Calculated properties

amorphous InGaZnO4 (a-InGaZnO4), O atom (bonded to 1 In, 1 Ga and 1 Zn; 3.73 Å from the defect) at an O vacancy (charge 0; the missing O was bonded to 1 In and 3 Zn; nearest metals In at 1.5 Å, Zn at 2.0 Å, Zn at 2.1 Å, Zn at 2.2 Å and Ga at 3.9 Å) by HSE06 on r2SCAN geometries (remark: such values missed their lab check; a learned potential made the glass) => quadrupole coupling C_Q of ¹⁷O 3.70 MHz